Computed values

Compound & System & Functional & Remark & Result \\
\hline
antipolar orthorhombic (Pbca) Hf$_{0.5}$Zr$_{0.5}$O$_2$ co-doped with 9.38 cat.% La and 9.38 cat.% P & zero stress, one Hf$_{13}$Zr$_{13}$La$_3$P$_3$O$_{64}$ special quasirandom structure (SQS) & r2SCAN+rVV10 & - & volume per cation 34.74 Å^3 \\
the reaction Si2H6* → SiH3SiH2* + H* on Si-terminated tetragonal WSi2(112) precovered with 9.6 CO per nm² & 1.24 nm² cell & rev-vdW-DF2 & this method missed its lab check on clean surfaces' barriers; the surface itself rearranges; the layer rearranges into a lower form than its reference; an adsorbed state may be short-lived; the layer has a lower arrangement that the search missed; counts from the reactant's rearranged layer; the search may have missed a lower arrangement of the layer; may include a further rebuilding of the surface; the layer is metastable; the top lies below the separated reactants or products & reaction barrier measured from the adsorbed reactant 0.99 eV \\